{"compound": "CdIn2SnAsP3", "space_group": "#8", "method": "r2SCAN+D3(BJ)", "remark": "doubtful: it includes the strain energy of another functional's geometry", "CdIn2SnAs4–CdIn2SnP4 mixing energy (I-42m endmembers as reference) [meV per atom]": 2.446}